First-principles data

Crystal, Space group, Case, Theory, Remark, Result
amorphous 2:2:1 indium-gallium-zinc oxide, -, "O atom (bonded to 1 In, 1 Ga and 1 Zn at 1.86 to 2.15 Å), undefected host, quenched structure no. 5", LAK on r²SCAN geometries, such values missed their lab check; a learned potential made the glass, ¹⁷O quadrupole coupling C_Q (eQV_zz/h) 5.64 MHz
"amorphous SiO2 with 4.1 OH per nm², carrying the product of O-H* + Ru(dmpd)2 → O-Ru(dmpd)* + Hdmpd", -, "reaction Ru(dmpd)* + H2 → RuH* + Hdmpd, 1.45 nm² supercell, gas pressure 10 Pa", transition-state theory on optB88-vdW//r²SCAN+rVV10, not checked against measurements; one patch of a glass that a learned potential made; the precursor's own reaction is doubtful; the slab has a lower form, "Arrhenius activation energy of the gaseous product's desorption step, 250 °C 2.98 eV; base-10 logarithm of the product desorption rate constant in s⁻¹ at 250 °C -8.0"
the reaction ScCl3* → ScCl2* + Cl* on Al/Sc-terminated Al3Sc(111) precovered with 10.3 H per nm², -, 1.16 nm² cell, harmonic transition-state theory on RPBE//rev-vdW-DF2, "the barrier may be far too high, as the path may not begin at the reactant's lowest pose; the layer rearranges into a higher form than its reference, and a lower one may exist; may be too fast, as any rise to the separated fragments isn't counted", log₁₀ of the forward rate constant k_f (s⁻¹) at 200 °C 3.5; log₁₀ of the forward rate constant k_f (s⁻¹) at 300 °C 5.1; log₁₀ of the forward rate constant k_f (s⁻¹) at 400 °C 6.2; log10 of the unblocked reaction probability per gas-surface encounter at 300 °C (no blocking by the layer) -2.7
N_O in low-density a-InGaZnO4 (5.24 g/cm³), -, "charge -1, as a nitride ion, with N bonded to Ga at 1.80 Å, Ga at 1.82 Å, Zn at 1.93 Å", DFT-r2SCAN, a learned potential made the glass, highest harmonic frequency from a partial Hessian of the defect atoms only 853 cm^-1; net Bader charge of that nitrogen atom -1.58 e
hexagonal lanthana, P-3m1, Rh_La, DFT-HSE06, less sure for a partly filled d or f shell; r2SCAN misplaces the host's 4f levels; a charge may not be stable; an unsure finite-size correction; the carriers may be the host's own; the host's gap may be too narrow, trap level E_t − E_v (6+/5+) 0.29 eV; trap depth E_c − E_t (6+/5+) 4.99 eV
otherwise Cl-passivated Si(001)-(2 × 1) surface, -, "reaction SiCl4(g) → SiCl3* + Cl* (dissociative adsorption) at the two atoms of one dimer (bare Si and bare Si), 2.36 nm² surface cell", HSE06-D3(BJ)//r²SCAN+rVV10, r2SCAN+rVV10 missed its lab check on barriers, E_a (from the adsorbed state) 0.53 eV; E(TS) − E(separated reactants) -0.11 eV; E_a (reverse) 2.19 eV; largest energy rise from any state to any later state along the reaction coordinate 0.53 eV
van der Waals heterostructure of monolayer MoS2 on polar monolayer Ga2S3 (α-In2Se3 structure), -, "2×2/√3×√3 stacking, 30° rotation, mismatch taken up by the polar layer, its sixfold-coordinated side facing MoS2 and its dipole pointing away", HSE06 on r²SCAN+rVV10 geometries, not checked against measurements, valence band maximum relative to the vacuum above (at K in the supercell's folded zone) -6.387 eV; contribution of layer 1 from the bottom to the valence band maximum 0.00 %; contribution of layer 2 from the bottom to the valence band maximum 100 %; E_C(supercell Γ) − E_vac(top) -5.019 eV; fraction of the CBM state localized on layer 1 from the bottom 98 %; fraction of the CBM state localized on layer 2 from the bottom 2 %
cubic indium(III) arsenide, F-43m, "vacancy on the In sublattice, charge -3, defect conc. 1E20 cm-3, w/o free-carrier scattering", PBEsol (partly with r²SCAN force constants) + T-matrix and Boltzmann transport, "the same calculation in r2SCAN missed its lab check on dopants that give free carriers; the defect's scattering is probably a little low; from a small supercell, whose images affect the defect strongly; the host's gap nearly or wholly closes in this functional; a lower structure may have been missed; this charge state may not be the stable one", average phonon-defect scattering rate at 0.5 THz 1.3 ns⁻¹; average phonon-defect scattering rate at 1 THz 49 ns⁻¹; average phonon-defect scattering rate at 1.5 THz 85 ns⁻¹; average phonon-defect scattering rate at 2 THz 96 ns⁻¹
surface reaction RuCl(CO)3_ads → Ru(CO)3_ads + Cl_ads on single-crystal Ru(0001), -, -, rev-vdW-DF2, this method missed its lab check, "E_TS − E_IS, with the adsorbed reactant as initial state 0.02 eV"
the Σ15 (5-12)[11-2] symmetric tilt grain boundary in CsCl-type NiAl, -, -, DFT-r2SCAN, -, "shortest Al–Al interatomic distance 2.72 Å; min. Al-Ni interatomic distance, d_min 2.27 Å; shortest Ni–Ni interatomic distance 2.45 Å"
wurtzite gallium(III) nitride, -, "Al_Ga–V_Ga, charge -2, spin 1/2, about C1 symmetry, nucleus: N with 4 Ga at 1.94 to 1.96 Å, 2.97 Å from the atom with the most spin", PBEsol on HSE06 geometries, -, isotropic ¹⁴N hfcc 3.56 MHz; axial part b of the ¹⁴N hyperfine interaction (A∥ = a_iso + 2b) 2.07 MHz; ¹⁴N nuclear quadrupole coupling constant -0.10 MHz; local spin population from Voronoi analysis 0.038 electrons
an O vacancy in amorphous Ga-Zn oxide (Ga:Zn = 1:1), -, 162-atom sample no. 6, DFT-r2SCAN, a learned potential made the glass; not checked against measurements; the RPA puts such levels lower in energy, "thermodynamic (+2/0) level measured downwards from the conduction band minimum, with the site optimized separately for each charge state 0.05 eV"
metathesis reaction HfCl4 + SiH2Cl2 → HfHCl3 + SiHCl3 in the gas phase, -, -, ωB97M-V//ωB97X-D3(BJ), not checked against measurements; a lower saddle may exist, H(TS) − ΣH(isolated starting reactants) at 298 K for step 2 of 2 on the singlet path 103.1 kJ/mol
ALD surface step MoO2Cl2* + Zn* → MoO2Cl* + ZnCl* on Mo(110) with 14.3 nm⁻² of preadsorbed Zn, -, 1.12 nm² surface supercell, harmonic transition-state theory on rev-vdW-DF2, "this method missed its lab check on clean surfaces' barriers; the barrier may be too low, as DFT didn't follow the whole path; DFT didn't follow the whole path; may be too fast, as any rise to the separated fragments isn't counted", base-10 logarithm of the per-site forward rate constant in s⁻¹ at 200 °C and unit coverages 11.3; base-10 logarithm of the per-site forward rate constant in s⁻¹ at 300 °C and unit coverages 11.5; base-10 logarithm of the per-site forward rate constant in s⁻¹ at 400 °C and unit coverages 11.6
clean tungsten (110) surface, -, "reaction Hf(NMe2)4 → C8H23HfN4* + H* (by C-H scission; Hf(NMe2)4 = tetrakis(dimethylamido)hafnium) at a full inhibitor layer of diethyl sulfide (bound by Et2S → C2H5S* + C2H5*; 2.7 per nm²), less one molecule per cell,, 1.48 nm² supercell, gas pressure 10 Pa", transition-state theory on optB88-vdW//r²SCAN+rVV10, "not checked against measurements; an unconfirmed saddle; assumes that the H is carried off; the inhibitors move aside, over an unknown barrier; with estimated vibrations", "log10 of the site-normalized net reaction rate in s⁻¹ at 150 °C, with competing channels neglected 0.3; log10 of the site-normalized net reaction rate in s⁻¹ at 250 °C, with competing channels neglected -1.0; log10 of the site-normalized net reaction rate in s⁻¹ at 350 °C, with competing channels neglected -1.9"
4H-silicon carbide, P63mc, "P_Si–N_i, 4H polytype, charge 0, on the Si site with 4 C at 1.89 to 1.90 Å, atom: N with 1 C at 1.42 Å, 1 P at 1.57 Å and 1 Si at 1.98 Å, part of the defect", r²SCAN ΔSCF, such values missed their lab check, N 1s core-level binding energy shift relative to substitutional N on the C site in charge state +1 -1.87 eV; initial-state contribution to the N 1s core-level shift relative to substitutional N on the C site in charge state +1 -2.08 eV; core-hole screening contribution to the N 1s binding-energy shift with respect to substitutional N_C with charge +1 0.21 eV
face-centered cubic potassium metal, -, -, r²SCAN + Boltzmann transport with electron-phonon scattering, -, "phonon-limited electrical resistivity at 295 K 3.18 μΩ cm; λ_mfp at 295 K, from ρλ/ρ_e-ph 72.3 nm"
a free-standing (101) film of 8 cation layers cut from polar orthorhombic (Pca21) Hf0.5Zr0.5O2, -, "polar axis c, Hf and Zr in alternate planes, at +3% biaxial strain, bare", r²SCAN+rVV10, the same calculation in HSE06 missed its lab check; it may have no barrier to the lower form; only metastable; the k-mesh can miss a band edge, bulk-referenced IP on the positive side of the polarization 5.87 eV; ionisation potential from the bulk valence band maximum at the negatively polarised face 6.94 eV
"MoO2I2 + CH3 → MoO2I + CH3I (abstraction, gas phase)", -, -, CCSD(T)//ωB97X-D3(BJ), the same calculation in ωB97M-V missed its lab check on transition metals' reaction enthalpies, 298 K reaction enthalpy 48.6 kJ/mol
gaseous SiF2, -, name: silicon difluoride, PBE0-D3(BJ)//ωB97X-D3(BJ), this method's mean absolute error is over its lab check's limit, adiabatic electron affinity EA_ad 0.45 eV
the sixth transition state in the aqueous cleavage of the Si-N bond of Si(NH2)2F-NHSiH3 (a cluster model of silicon nitride) by H3PO4, -, "6 further explicit waters, etchant at 1 mol/L, associative path; at this point: Si-N breaks", ωB97M-V/SMD//B3LYP-D4, -, Si(central)–N(leaving) Wiberg index 0.07; intrinsic atomic orbital (IAO) charge on the Si center 1.90 e; IAO charge on the leaving N -1.02 e
monoclinic zirconium dioxide, P21/c, "Cl_O–H_i, charge +2, at a 3-fold site of O, C1 symmetry, local vibrational mode: the 2nd highest of 2, a bend or wag of H across its bond to O", RPBE at r²SCAN's lattice, -, harmonic vibrational frequency 868 cm^-1
cubic scandia, -, P_i, DD-RSH-CAM, a lower state may be missing; an unsure finite-size correction; the host's gap may be too wide; this method missed its lab check, trap level E_t − E_v (5+/3+) 3.52 eV; trap depth E_c − E_t (5+/3+) 3.75 eV
the gas-phase protolysis CoCp(CO)2 + N2H4 → Co(NH2NH)(CO)2 + CpH, -, -, transition-state theory with Eckart tunneling on ωB97M-V//ωB97X-D3(BJ), this method missed its lab check on rates, base-10 logarithm of the high-pressure-limit probability of reaction per collision at 100 °C -27.0; base-10 logarithm of the high-pressure-limit probability of reaction per collision at 200 °C -22.6; base-10 logarithm of the high-pressure-limit probability of reaction per collision at 300 °C -19.6; base-10 logarithm of the high-pressure-limit probability of reaction per collision at 400 °C -17.5